According to r2SCAN meta-GGA, wurtzite ZnO with Na on 4.17% of the cation sites and Ga on 4.17% of the cation sites (stress-free, one quasi-random Zn44Na2Ga2O48 cell) (remark: not checked against measurements) has a static dielectric tensor component ε11 = ε22 at constant strain (3 ∥ c) of 8.68 and a static relative permittivity εr along c at constant strain of 9.56.

At the ωB97M-V//ωB97X-D3(BJ) level, the gas-phase dissociation B(tBu)Cl2⁻ → BCl2⁻ + tBu (remark: not checked against measurements) shows a D(0 K) of 2.88 eV.

According to r²SCAN-D4/SMD//B3LYP-D4, the aqueous reaction HF + Si(OH)(NH2)2(N(SiH3)2) → SiF(OH)(NH2)2 + SiH3(NHSiH3) (undissociated molecules at 1 mol/L in pure water, no explicit solvent) (remark: checked against only a few measurements; the continuum hydrates HF too weakly) has a ΔG at 25 °C of -87.3 kJ/mol.

At the optB88-vdW//r²SCAN+rVV10 level, the reaction RuO4 → RuO4* (in which the surface's N-Si bond parts) on F/NH-terminated amorphous Si3N4 (4.3 F nm⁻², 4.3 NH nm⁻²) (1.16 nm² cell) (remark: not checked against measurements; its edge-sharing tetrahedra may be unusually reactive; one patch of a glass that a learned potential made; the slab has a lower form) shows a reaction energy to the adsorbed products, relative to the separated reactants of -0.22 eV.